First-principles data

[r2SCAN] HgTe (space group F-43m), (110)-oriented surface, 11.8 Å film (remark: doubtful: it includes the strain energy of another functional's geometry): surface energy σ = 0.16 J/m^2
[r²SCAN+D3(BJ)] alpha-Al2O3 (space group R-3c), (10-11)-oriented surface, 6.0 Å film: surface energy σ = 1.69 J/m^2 [experiment: Al2O3 (R-3c): mean surface energy = 1 J/m² (from equilibrium with liquid nickel, sessile drop)]
[PET-OMat-S (machine-learned potential)] Co (space group Fm-3m), (111) surface, 16.2 Å film: surface energy σ = 2.06 J/m^2 [experiment: Co (Fm-3m): mean surface energy = 2.282 J/m² (high temperature, near melting point)]
[PBEsol] trigonal Te (space group P3121), (0001) surface, 8.0 Å film: surface energy σ = 0.74 J/m^2
[PBE+D3] alpha-quartz SiO2, (0001)-oriented surface, 9.2 Å film (remark: doubtful: it includes the strain energy of another functional's geometry): surface energy σ = 2.24 J/m^2 [experiment: SiO2 (quartz, P3121): mean surface energy = 0.78 J/m² (powder)]
[PET-MAD-S 1.6 (machine-learned potential)] orthorhombic ZnSiN2 (space group Pna21), (100) surface, 10.5 Å film: surface energy σ = 2.07 J/m^2
[r2SCAN] Sn2Ni3Ag2 (space group C2/m), (001)-oriented surface, 5.1 Å film (remark: doubtful: it includes the strain energy of another functional's geometry): surface energy σ = 1.20 J/m^2
[r2SCAN] Bi2Sn2Ni3 (space group C2/m), (110)-oriented surface, 11.6 Å film (remark: doubtful: it includes the strain energy of another functional's geometry): surface energy σ = 0.79 J/m^2
[PBE] ReTe2 (space group Pa-3), (110)-oriented surface, 6.9 Å film (remark: doubtful: it includes the strain energy of another functional's geometry): surface energy σ = 0.99 J/m^2
[PBE+D3] Al3P2As (space group Imm2), (100) surface, 5.8 Å film (remark: doubtful: it includes the strain energy of another functional's geometry): surface energy σ = 1.06 J/m^2
[PBE+D3(BJ)] sinoite (Si2N2O), (010)-oriented surface, 11.0 Å film (remark: doubtful: it includes the strain energy of another functional's geometry): surface energy σ = 2.28 J/m^2
[PBEsol] MoTi3N2 (space group Imm2), (010)-oriented surface, 6.2 Å film: surface energy σ = 2.12 J/m^2
[PBEsol] ordered GeS0.2Se0.4Te0.4 (space group R3m), (11-20)-oriented surface, 4.0 Å film: surface energy σ = 0.26 J/m^2
[r2SCAN] tetragonal InLiO2, (110)-oriented surface, 4.6 Å film: surface energy σ = 1.77 J/m^2
[PET-OMat-S (machine-learned potential)] ZnMg2 (space group P-62m), (10-10)-oriented surface, 18.5 Å film: surface energy σ = 0.61 J/m^2
[PET-OMat-S (machine-learned potential)] delafossite CoPdO2, (11-20)-oriented surface, 4.2 Å film: surface energy σ = 1.26 J/m^2
[PBEsol] Ti2AlKO6 (space group Amm2), (110)-oriented surface, 4.3 Å film: surface energy σ = 0.60 J/m^2
[PBEsol] rock-salt ThN, (001)-oriented surface, 7.7 Å film: surface energy σ = 1.37 J/m^2
[LDA] ScInN2 (space group P4/mmm), (110) surface, 11.3 Å film: surface energy σ = 1.17 J/m^2
[r²SCAN+D4] InF3 (space group R-3c), (11-20)-oriented surface, 5.4 Å film (remark: doubtful: it includes the strain energy of another functional's geometry): surface energy σ = 0.90 J/m^2
[r2SCAN] Sn2W (space group P6_222), (0001)-oriented surface, 7.5 Å film: surface energy σ = 1.08 J/m^2
[PET-OMat-S (machine-learned potential)] ordered Ta0.5Nb0.5Sb (space group Imm2), (010)-oriented surface, 9.3 Å film: surface energy σ = 1.64 J/m^2
[PET-OMat-S (machine-learned potential)] VTiN2 (space group P4/mmm), (110)-oriented surface, 4.1 Å film: surface energy σ = 0.94 J/m^2
[vdW-DF] AuAg (space group R-3m), (11-20) surface, 7.2 Å film: surface energy σ = 0.96 J/m^2